- LiVCoAl in No. 216: PET-OMat-S (machine-learned potential) longitudinal speed of sound in a polycrystal 6.949 km/s, transverse speed of sound in a polycrystal 4.032 km/s, elastic Debye temperature 581.8 K
- ordered AlAs0.2Sb0.8 in No. 44: GGA-PBEsol longitudinal speed of sound in a polycrystal 4.843 km/s, transverse speed of sound in a polycrystal 2.711 km/s, elastic Debye temperature 296.0 K
- Mo6IrAl in No. 200: PET-MAD-S 1.6 (machine-learned potential) longitudinal speed of sound in a polycrystal 5.713 km/s, transverse speed of sound in a polycrystal 3.277 km/s, elastic Debye temperature 437.3 K
- Fr2Mn2Br5Cl in No. 38: GGA-PBEsol (remark: not the ground state) longitudinal speed of sound in a polycrystal 2.117 km/s, transverse speed of sound in a polycrystal 1.103 km/s, elastic Debye temperature 116.0 K